Computed values

[BEEF-vdW on rescaled rev-vdW-DF2 geometries] Nb substituting for one Si atom in the first atomic plane of the Si-terminated (011) surface of RhSi in the MnP-type structure, lattice parameters b < a < c (remark: the same calculation in rev-vdW-DF2 missed its lab check on pure metals): formation energy of substitutional Nb on the Si site (referenced to the elemental solids) = 1.97 eV
[HSE06] HfO2 (Pca21), Ti on Hf's site, charge -2, spin 1, about C1 symmetry, nucleus: Hf with 7 O at 2.06 to 2.23 Å, 3.38 Å from the atom with the most spin (remark: the electron may be partly the host's own): site spin magnetisation (Voronoi-cell integration) = 0.009 electrons, Nd↑ − Nd↓ in the atom's PAW sphere = 0.008 electrons
[rev-vdW-DF2] subsurface interstitial B under the Si-terminated C49-TiSi2(021) surface, axes a < c < b, 1.2 B atoms/nm², most stable site up to 2.37 Å deep (remark: the real surface would probably be partly covered by its own adatoms; metastable, as a structure with a displaced host atom lies lower): ν_min(B) (lowest of 3 modes, fixed host) = 495 1/cm, middle of three vibrational eigenfrequencies with only the B atom free to move = 663 1/cm, B local vibrational mode (LVM) frequency, highest of three, host frozen = 774 1/cm
[r2SCAN] a-InGaZnO4 obtained at a quenching rate of 3 K ps⁻¹, Ga atom (bonded to 4 O; 2.78 Å from the defect) at an O vacancy with one H 2.9 Å away (charge -1; as H on metal; the missing O was bonded to 3 In; the metals nearest to the vacant site are In at 1.9 Å, In at 1.9 Å, In at 2.0 Å, Zn at 2.9 Å and Ga at 3.5 Å) (remark: not checked against measurements; a learned potential made the glass; metals trap two of the electrons, and in HSE06 such forms are almost never as stable as charge +1; includes a lasting rearrangement of the glass; without the cell's charged background, about 0.2 eV higher per unit of positive charge; with the core hole its sign may differ): initial-state contribution to the Ga 1s binding energy shift from the average over Ga atoms in the defect-free film = 0.49 eV, initial-state Ga 1s core-level binding energy shift relative to the same atom in the defect-free structure = -0.15 eV
[HISS] arsenic vacancy near the interface between HfO2 and Ga-terminated GaAs(001), 4.7 Å deep in GaAs, measured from interface 1 (upper cation-terminated (001) face of GaAs against HfO2), 4 Ga neighbours (remark: one site in one model; not converged with the cell's size; the same calculation in HSE06 missed its lab check): disproportionation energy U_eff for 2 D^q → D^(q+1) + D^(q−1), q = 0 = -0.01 eV
[HSE06-D3(BJ)//r2SCAN+rVV10] unpassivated MgO(100) surface, etch step NF3(g) → F (on 1 Mg) + NF2 (on 3 Mg and 1 O), with the surface's O-Mg and Mg-O parted (NF3 breaking its N-F bond), computational cell spanning 1.41 nm² in the surface plane: computed band gap of the thin slab before the reaction step, including surface states = 4.86 eV, pre-reaction highest occupied energy level of the slab with respect to vacuum = -6.12 eV, lowest unoccupied level of the slab relative to the vacuum level before reaction = -1.26 eV, computed band gap of the thin slab at the transition state, including surface states = 2.96 eV, computed thin-slab band gap including surface states with the products adsorbed = 4.56 eV
[r2SCAN] cubic gallium phosphide, gallium-site silicon next to a gallium-site vacancy, charge 0, Cs symmetry, local vibrational mode: the 4th highest of 4, mostly of atoms other than the defect's Si, in a phonon gap (remark: the ground state's spin is unsure): fraction of the mode's kinetic energy on a P atom 2.24 Å from the defect's Si atom = 0.40, modal KE fraction (nearby Ga, higher value of 2) = 0.13, normalised kinetic energy distribution (KED) weight of the Ga atom contributing less to the mode out of 2 nearby = 0.11, KE(defect Si)/KE(mode) = 0.07, fraction of the mode's kinetic energy on a P atom 2.30 Å from the defect's Si atom = 0.06, kinetic energy fraction of the mode localized on a P atom near the defect = 0.02
[HSE06] As-on-Al substitution close to the Al2O3/In0.5Ga0.5As(001) interface, In0.5Ga0.5As cation-terminated, 2.1 Å into the amorphous Al2O3 from interface 1, the upper cation-terminated (001) face of In0.5Ga0.5As against Al2O3, at a site bonded to 6 O (remark: one site in one model; one charge is only metastable; this method missed its lab check): ε(+2/+1) − E_VBM, In0.5Ga0.5As = 0.71 eV, (+2/+1) charge transition level below the CBM of In0.5Ga0.5As = -0.19 eV, (+2/+1) charge transition level above the a-Al2O3 VBM = 2.98 eV, (+2/+1) charge transition level below the CBM of amorphous Al2O3 = 2.46 eV
[r2SCAN+rVV10] metal-ferroelectric-metal stack of (111)-oriented Pca2_1 Hf0.5Zr0.5O2 and Pt(111) electrodes at zero bias, 6 cation planes thick, ordered alloy, fcc Pt strained to fit the film, abrupt single-domain model, polarization counted from cubic fluorite, with 1/2 O added and 1/2 H added for each outermost cation at its top interface, polarized toward the top interface (remark: the same calculation in HSE06 missed its lab check; an electrode reconstructed): EC − EF at the interface that the polarisation points away from = 2.51 eV, electron barrier height for polarization directed toward the interface = 2.77 eV, p-type Schottky barrier with polarisation pointing away from the interface = 2.08 eV, Schottky barrier for holes ΦBp (P toward the contact) = 1.82 eV
[r2SCAN] amorphous In-Ga-Zn oxide (In:Ga:Zn = 1:4:1), O atom (bonded to 1 In, 1 Ga and 2 Zn; 3.69 Å from the defect) at interstitial H (charge -1; as H on metal; nearest metals Ga at 1.7 Å, Ga at 1.8 Å, Ga at 2.7 Å, Ga at 2.9 Å and Zn at 3.2 Å) (remark: not checked against measurements; a learned potential made the glass; usually not the lowest form at this charge; without the cell's charged background, about 0.2 eV higher per unit of positive charge; with the core hole its sign may differ): initial-state contribution to the O 1s binding energy shift from the average over O atoms in the defect-free film = -0.33 eV, initial-state O 1s core-level binding energy shift relative to the same atom in the defect-free structure = -0.29 eV
[r2SCAN] Ti2AlN (P6_3/mmc), interstitial antimony diffusion (remark: not checked against measurements): in-plane migration barrier, (001) plane = 1.37 eV, upper limit on the migration energy for diffusion in all three dimensions = 9.60 eV, solution energy at the highest saddle point, relative to bulk Sb = 3.58 eV, ΔE (true interstitial − most stable form, on a host atom's site) = 1.32 eV, migration barrier for purely interstitial diffusion, without occupying a host lattice site = 11.53 eV
[HSE06] diamond-cubic germanium (Fd-3m), substitutional gallium next to substitutional nitrogen, at the measured lattice, charge -1, spin 1/2, about C3v symmetry, nucleus: Ge with 4 Ge at 2.45 to 2.48 Å, 4.21 Å from the atom with the most spin, mean of 6 alike (remark: the cell is far too small for this state; sensitive to the k-mesh; rough, as it's sensitive to the k-mesh; the isotropic part lacks core polarization): isotropic ⁷³Ge hyperfine constant = -20.7 MHz, b(⁷³Ge) (hyperfine tensor with A∥ = a + 2b) = -0.61 MHz
[HSE06] Si dangling bond (backed by three O) with added S near the interface of SiO2 on Si0.75Ge0.25(001) strained to Si, 3.6 Å from interface 2 on the amorphous SiO2 side (remark: one site in one model; the site was built around H, so may be tight; a lower structure may be missing; not checked against measurements): energy released on binding a free S atom, with the defect in charge state 0 both before and after = 3.75 eV, energy released on binding a free S atom, with the defect in charge state -1 both before and after = 5.33 eV, binding energy with respect to free atomic sulfur (positive if favorable) for a Fermi level at the Si0.75Ge0.25 valence band edge = 3.75 eV, S removal energy referenced to the free atom at EF = (Ec + Ev)/2 of Si0.75Ge0.25 (positive if bound) = 4.19 eV, S removal energy referenced to the free atom at EF = Ev + Eg of Si0.75Ge0.25 (positive if bound) = 4.64 eV
[DD-PBE0 on HSE06 geometries] theta-alumina (C2/m), aluminum-site hafnium next to a hydrogen interstitial defect, charge -1, spin 1/2, on the Al site with 6 O at a mean 1.93 Å, about Cs symmetry, nucleus: O with 3 Al at 1.79 Å, 3.27 Å from the atom with the most spin: isotropic hyperfine parameter a for ¹⁷O = -10.7 MHz, electron–nuclear dipolar coupling constant T for ¹⁷O (A∥ = A_iso + 2T) = -1.69 MHz, ¹⁷O quadrupolar coupling constant CQ = 2.96 MHz, site spin magnetisation (Voronoi-cell integration) = 0.010 electrons
[PBEsol on r2SCAN geometries] Mo3Al (Pm-3n), Ge on Mo's site (remark: not checked against measurements): defect formation energy of dissolved Ge, chemical potentials fixed by bulk Ge and bulk Mo = 1.47 eV
[RPBE//rev-vdW-DF2] Mo(CH2CHCHCH2)3* → Mo(CH2CHCHCH2)2(CH2CHCHCH)* + H* on Mo(110) precovered with 9.1 NH/nm², 1.75 nm² of surface per periodic cell (remark: the layer has a lower arrangement that the search missed; the barrier may be too low, as DFT didn't follow the whole path; it binds differently on the clean surface): ΔETS relative to the clean surface (gas-phase reference for both) = 5.13 eV
[r2SCAN molecular dynamics] 2×1 reconstructed (100) face of silicon with one OH and one hydrogen per dimer in a same-side arrangement along the row, after 0.8 OH groups per square nanometer are swapped for chlorine, recoil ejection of SiCl from the surface, entire SiCl fragment knocked perpendicularly away from the surface, initially held by 3 Si–Si bonds with its Si atom 2.10 Å lower than the highest atom, lateral cell area 1.18 nm², 0 K (remark: this method missed its lab check on differences between elements' cohesive energies; a weaker kick sends it skimming sideways, and might free it in the end; the threshold for a recoil of one of its atoms alone could be quite different): threshold recoil energy Eth = 9.83 eV, threshold recoil energy normalized to the frozen-atom removal energy = 1.54
[HSE06 on r2SCAN+rVV10 geometries] ZnO with 25% cation-site Ca doping in the layered-hexagonal (h-BN-type) phase, layers held planar, on a wurtzite-phase (0001) template at 0% epitaxial strain, single quasirandom Zn36Ca12O48 supercell (remark: not checked against measurements): energy referenced to the wurtzite film = 201.6 meV per formula unit
[LAK on r2SCAN geometries] amorphous Ga-Zn oxide (Ga:Zn = 1:1), O atom (bonded to 2 Ga and 1 Zn; 2.46 Å from the defect) at interstitial H (charge +1; as a hydroxyl; nearest metals Zn at 2.4 Å, Zn at 2.4 Å, Zn at 2.4 Å, Zn at 2.7 Å and Ga at 2.7 Å) (remark: such values missed their lab check; a learned potential made the glass): electric quadrupole coupling constant C_Q of the O-17 nucleus = 4.69 MHz
[ωB97M-V//ωB97X-D3(BJ)] gas-phase dissociation W(CO)5(SMe2)⁺ → W(CO)4(SMe2)⁺ + CO (remark: not checked against measurements; far from the other functionals): 0 K dissociation energy = 1.51 eV
[r2SCAN] amorphous Ga-Zn mixed oxide with a molar Ga-to-Zn ratio of 2:1, O atom (bonded to 3 Ga; 3.43 Å from the defect) at an O vacancy (charge 0; the missing O was bonded to 2 Ga and 1 Zn; nearest metals Ga at 1.4 Å, Zn at 1.7 Å, Ga at 1.8 Å, Zn at 3.3 Å and Ga at 3.5 Å) (remark: not checked against measurements; a learned potential made the glass; with the core hole its sign may differ): initial-state contribution to the O 1s binding energy shift from the average over O atoms in the defect-free film = 0.38 eV, initial-state O 1s core-level binding energy shift relative to the same atom in the defect-free structure = -0.03 eV
[RPBE//rev-vdW-DF2] reaction Rh(acac)(cod)* → Rh(acac)* + cod* on Rh(111) precovered with 1.3 acac per nm², 1.57 nm² cell, acac: acetylacetonate, cod: 1,5-cyclooctadiene (remark: the clean surface's value is doubtful; it binds differently on the clean surface): ΔETS relative to the clean surface (gas-phase reference for both) = 1.08 eV
[optB88-vdW//rev-vdW-DF2] Hf(NH3)Cl adsorbate on the Hf/N-terminated HfN(100) facet (remark: the same calculation in rev-vdW-DF2 missed its lab check): formation energy taking Hf(s), HCl(g), NH3(g) and H2(g) as the reference states = -2.14 eV
[HSE06 on r2SCAN geometries] SiC (F-43m), Nb on Si's site at the C core of the Lomer edge dislocation, Burgers vector 1/2⟨110⟩, line along ⟨110⟩, glide plane (001), core structure: 5/7 ring, one defect per 12.3 Å of line (remark: not checked against measurements; the crystal between the cell's cores is strongly sheared): equilibrium charge state q at the dislocation core for EF = E_VBM + Eg/2 = 1 e, equilibrium charge state q in the bulk for EF = E_VBM + Eg/2 = 1 e, core-site defect level (+1/0) above bulk Ev = 1.45 eV
[PBEsol ΔSCF on r2SCAN+rVV10 geometries] (2×2)-O/Ru(0001) (0.25 ML, hcp hollow), C atom (in C14H17Ru; bonded to H, 2 C and Ru, and to Ru of the surface) of the adsorbed product of the step Ru(EtCp)2 → C14H17Ru* + H* (Ru(EtCp)2 dissociates at a C-H bond of an ethyl's CH3), at a coverage of 0.99/nm² (remark: not checked against measurements; the product may have lower forms): core-level C 1s binding-energy shift (relative to C bonded to H, 2 C and Ru in gaseous Ru(EtCp)2, the lower in binding energy of 2 such, after adding the adsorbate-free surface's work function) = -0.06 eV
[LAK on r2SCAN geometries] BP:Te (F-43m, N_Te = 6.7×10²⁰ cm⁻³, 1.56% of P sites), periodically repeated neutral dopants, lattice constants fixed at the undoped r2SCAN values, no SOC (remark: not checked against measurements): band velocity at the Fermi surface normalized to the undoped band's (corrected for the dopant array's band folding) = 1, Bloch character of the unfolded band at the Fermi energy = 98 %, projection of the band onto Te atoms at the Fermi surface = 3.7 %, band weight on replaced host atom (undoped, at FS) = 1.0 %
[ωB97M-V/SMD//B3LYP-D4] cleavage of the Si–H bond in the silicon cluster model Si(SiH3)3–H by HF in aqueous solution, no further explicit waters, etchant at 1 mol/L, direct path with no adduct (remark: this method missed its lab check): gas-phase electronic term ΔE‡_gas of the Gibbs energy of activation at 25 °C = 151.2 kJ/mol, contribution of implicit solvation to the free energy of activation at 25 °C = -4.2 kJ/mol, zero-point energy contribution to the Gibbs free energy of activation at 25 °C = -1.0 kJ/mol, thermal enthalpy correction to ΔG‡ (excluding ZPE) at 25 °C = -1.5 kJ/mol, entropy correction (-TΔS) to the Gibbs activation energy at 25 °C = 31.3 kJ/mol
[HSE06-D3(BJ)//r2SCAN+rVV10] amorphous SiO2 with 4.1 OH/nm², reaction O-H* + O-SiMe2Cl* → (O)2SiMe2* + HCl (later ligand exchange; following O-H* + SiMe2Cl2 → O-SiMe2Cl* + HCl; the grafted Si is bonded to one O of the surface), cell cross-section 1.45 nm² parallel to the surface (remark: not checked against measurements; one patch of a glass that a learned potential made): ΔE to the non-interacting products (reaction energy) = 0.64 eV, reaction energy ΔE before by-product desorption, products adsorbed = 0.32 eV, energy needed to release the adsorbed product into the gas phase = 0.33 eV
[harmonic transition-state theory on RPBE//rev-vdW-DF2] reaction Ir(acac)3* → Ir(acac)2* + acac* on Ir(111) precovered with 3.7 CH3 per nm², 1.61 nm² cell, acac: acetylacetonate (remark: any barrier to entering the layer is left out; DFT didn't follow the whole path; may be too fast, as any rise to the separated fragments isn't counted): log10(reaction probability per collision from the gas) at 300 °C, site blocking by the layer ignored = -53.4
[LDA] CaTiO3-based perovskite alloy with 1 Na on the Ca sublattice and 1 F on the O sublattice per 8 formula units, most stable configuration found, stress-free, Pm symmetry, pseudocubic setting (a ≤ b ≤ c) (remark: not checked against measurements): a = 3.762 Å, b = 3.771 Å, unit-cell dimension c = 3.772 Å, Vf.u. = 53.50 Å3
[DD-r2SCAN] tetragonal strontium titanate (I4/mcm), titanium-site magnesium, net spin moment: 1 μB for charge -1, 0 μB for charge -2 (remark: one charge is never the lowest (negative U); depends on the cell's size; may include a distortion of the host itself; such values missed their lab check): effective phonon frequency ħΩ for charge state -1 in the -1/-2 configuration coordinate diagram = 30 meV, relaxation energy in charge state -2, from the equilibrium geometry of charge state -1 = 1.32 eV, Huang–Rhys factor S for relaxation in charge state -2 from the geometry of charge state -1 = 34, effective phonon frequency ħΩ for charge state -2 in the -1/-2 configuration coordinate diagram = 33 meV, spectral width of the emission at T = 0 K (e⁻ capture, initial q = -1) = 0.57 eV
[r2SCAN ΔSCF on r2SCAN+rVV10 geometries] clean AlN(10-10) slab, C atom (bonded to H and 2 C; one of 5 alike) of intact adsorbed aniline, at a coverage of 1.08/nm² (remark: not checked against measurements): core-electron binding-energy shift of C 1s relative to C bonded to H and 2 C in aniline vapour, averaged over 5 such atoms = 0.42 eV, initial-state part of the C 1s shift (relative to C bonded to H and 2 C in gaseous aniline, a mean over 5 such atoms) = 1.69 eV, final-state (screening) part of the C 1s shift (relative to C bonded to H and 2 C in gaseous aniline, a mean over 5 such atoms) = -1.27 eV